Q: What does DFT-PBEsol give for delafossite ScCuO2 (R-3m) ((10-10) in-plane biaxial strain of +3%, no out-of-plane cell relaxation) (remark: doubtful)?
A: The direction-averaged hole mass m_h (harmonic mean) is 0.986 m0.